With DFT (PBEsol), we obtain for a (10-10) slab of InAg<sub>3</sub> (space group P6<sub>3</sub>/mmc) (slab thickness = 10.2 Å) a WF of 4.4 eV. Calculations on a (110) slab of Rh<sub>3</sub>V<sub>2</sub> (space group Immm) (slab thickness = 8.6 Å) with r2SCAN+SOC yield a WF of 4.8 eV. Calculations on a (001) slab of CuAu<sub>8</sub> (space group I4/mmm) (slab thickness = 3.9 Å) with hybrid DFT (HSE06) yield a WF of 5.0 eV. Calculations on a thin film exposing the (10-10) face of Al<sub>5</sub>CuY<sub>3</sub> (~12 Å thick, indexed on the ordered crystal's axes, outermost Y replaced by La) with hybrid DFT (HSE06) yield a WF of 2.9 eV. Calculations on the (001) surface of HfCoAs (space group Pnma) (10.7 Å film) with hybrid DFT (HSE06) yield a WF of 3.8 eV. Calculations on a (11-20) slab of Al<sub>3</sub>Ni<sub>2</sub>CoRu<sub>2</sub> (space group R3m) (slab thickness = 6.1 Å) with DFT (PBEsol) yield a WF of 4.9 eV. Calculations on Te substituting for As in a sheet of GeAsSe (1 in 12) with DFT-LDA (remark: doubtful) yield a WF of 4.1 eV. Calculations on a thin film exposing the (110) face of ZnAu<sub>2</sub>Y<sub>3</sub> (with a thickness of about 13 Å) with DFT (r2SCAN) yield a WF of 3.5 eV. With DFT-LDA, we obtain for a (100) slab of Nb<sub>2</sub>S (space group P4/nmm) (slab thickness = 5.0 Å) a WF of 3.8 eV. With DFT-LDA, we obtain for the (100) surface of HfZrAg (space group P4/nmm) (7.7 Å film) a WF of 3.3 eV. With optB88-vdW, we obtain for the (001) surface of RhGa4 (space group P-421c) (6.5 Å film) a WF of 4.5 eV. Calculations on an ultrathin sheet of TiNb<sub>2</sub>Se<sub>6</sub> with DFT-LDA yield a WF of 5.3 eV. Calculations on a (001) slab of PdZrSb (space group Pnma) (slab thickness = 4.0 Å) with HISS (remark: doubtful) yield a WF of 3.9 eV. Calculations on a (010) slab of Ni<sub>3</sub>Pd<sub>2</sub>GeSi<sub>3</sub> (space group Amm2) (slab thickness = 5.4 Å) with hybrid DFT (HSE06) yield a WF of 4.8 eV. Calculations on a thin film exposing the (010) face of AlGa<sub>2</sub>Ru<sub>3</sub> (~13 Å thick ({110} of the parent cubic lattice)) with vdW-DF3-opt1 yield a WF of 4.9 eV. Calculations on a (110) slab of Al<sub>2</sub>InIr<sub>3</sub> (space group P4/mmm) (slab thickness = 4.2 Å) with DFT (r2SCAN) yield a WF of 4.9 eV. With DFT (r2SCAN), we obtain for a (10-10) slab of AlIn<sub>2</sub>As<sub>3</sub> (space group P-3m1) (slab thickness = 10.2 Å) a WF of 4.5 eV. With DFT (r2SCAN), we obtain for the (11-20) surface of KPtF6 (space group R-3) (7.4 Å film) a WF of 8.7 eV. With DFT (r2SCAN), we obtain for a (100) slab of NiCu<sub>2</sub>AsS<sub>4</sub> (space group I-42m) (slab thickness = 10.4 Å) a WF of 5.3 eV. Calculations on a thin film exposing the (0001) face of Al<sub>4</sub>Ir<sub>2</sub>Mn (~13 Å thick, indexed on the ordered crystal's axes, outermost Al replaced by Ga) with r2SCAN+SOC yield a WF of 4.5 eV. With DFT (r2SCAN), we obtain for the point defect Sb<sub>Se</sub> in a sheet of In<sub>2</sub>S<sub>2</sub>Se (25% Sb substitution) (remark: doubtful) a WF of 6.1 eV. With DFT (PBEsol), we obtain for a (100) slab of Mo<sub>3</sub>Nb<sub>2</sub> (space group C2/m) (slab thickness = 19.4 Å) a WF of 3.7 eV. Calculations on a (10-10) slab of Al<sub>3</sub>NiNb<sub>2</sub> (space group P6<sub>3</sub>/mmc) (slab thickness = 13.3 Å) with hybrid DFT (HSE06) yield a WF of 4.1 eV. Calculations on a (100) slab of Al<sub>3</sub>Cu<sub>8</sub> (space group C2/m) (slab thickness = 8.0 Å) with r2SCAN+D3(BJ) yield a WF of 4.4 eV.